## trigonal La₃Ga₃Al₂SnO₁₄ in P321
DFT (r2SCAN) results
magnetic moment: 0.00 μB per atom

## SrAl5Si in P4/mmm
DFT (r2SCAN) results
volume: 21.1 Å³ per atom

## HgAsP in Pna21, temperature: 900, bands: hse06, carriers: electrons, doping: 19
AMSET without the carriers' screening of phonons (r²SCAN's bands fitted to HSE06's, with spin-orbit coupling) results
Fröhlich scattering rate for electrons in the pristine material at 900 K: 81.6 per ps
AMSET-predicted Seebeck coefficient α at 900 K for 10¹⁹ cm⁻³ electron doping: -319 μV/K

## rhombohedral Rb₇Pb₇BO₁₂ in R3, temperature: 300
Boltzmann equation in PET-MAD, on a structure that the potential relaxed and DFT didn't results
mean lattice thermal conductivity κL at 300 K (BTE, machine learning potential): 0.58 W m⁻¹ K⁻¹
largest eigenvalue of the κl tensor at 300 K (MLIP + BTE): 0.60 W m⁻¹ K⁻¹
κL along the lowest-κ direction at 300 K (MLIP, BTE): 0.53 W m⁻¹ K⁻¹
lattice thermal conductivity anisotropy ratio κ_max/κ_min at 300 K (BTE, machine-learned potential): 1.11
mean phonon thermal conductivity κph at 300 K for isotopically pure material (Boltzmann transport, machine-learned force field): 0.58 W m⁻¹ K⁻¹
phonon ⟨Γ/ω⟩ at 300 K (MLIP, BTE): 7.28 %

## orthorhombic Na₂AgPS₄ in Pmn2₁, gap: HSE06, wavelength: 193, period: 100, width: 30, height: 150
r²SCAN with the gap of HSE06, with independent particles results
optical constant n of the film at a wavelength of 193 nm: 2.21
film k at 193 nm: 1.22

## rhombohedral FeCr₃O₆ in R3, (101̄4) surface
r²SCAN+U results
remark: may be polar
surface formation energy: 1.95 J/m2

## CdZnInOF5 in Cmmm
r²SCAN+rVV10 results
shear modulus of elasticity: 31 GPa
modulus of elasticity: 86 GPa

## triclinic Co₂Sn₃Te₂S in P1̄, temperature: 300
Boltzmann equation in PET-MAD, on a structure that the potential relaxed and DFT didn't results
κC/(κP + κC) at 300 K (phonon BTE, ML potential): 4.03 %
relative contribution of four-phonon processes to the scattering of heat-carrying modes at 300 K, from the Boltzmann transport equation with a machine-learned potential: 4.5 %
MLIP-BTE mean free path Λ50 at 50% thermal conductivity accumulation at 300 K: 89.4 nm
aa component of the lattice thermal conductivity tensor at 300 K (phonon Boltzmann equation, ML interatomic potential): 4.11 W m⁻¹ K⁻¹
MLIP-based phonon thermal conductivity in the b direction at 300 K from Boltzmann transport theory: 3.38 W m⁻¹ K⁻¹
κL,c(300 K) from MLIP + phonon BTE: 5.09 W m⁻¹ K⁻¹

## orthorhombic LaBiO₄ in Cmc2₁
QSGW results
calculated energy band gap: 3.74 eV

## LiMg6Ga2AlTe9 in Cm, gap: HSE06, wavelength: 589, thickness: 500
an independent-particle absorption spectrum (r²SCAN+rVV10, shifted to HSE06's gap) results
calculated offset of the absorption edge above Eg: 0.28 eV
refractive index at 589 nm: 2.71
Δn(589 nm): 0.171

## tetragonal BeSiP₂ in I4̄2d
DFT (r2SCAN) results
fully quasi-harmonic mean linear thermal expansivity at T = 300 K computed with r2SCAN: 4.5 ppm/°C
fraction of the positive contribution to thermal expansion canceled by modes with negative Grüneisen parameters at 300 K (r2SCAN): 4 %
r²SCAN coefficient of thermal expansion along the direction of lowest expansion at 300 K: 4.0 ppm/°C
maximum directional CTE α_max (r2SCAN, 300 K): 4.7 ppm/°C

## Ga4GeTe2Se2 in C2
r²SCANh results
calculated energy band gap: 1.87 eV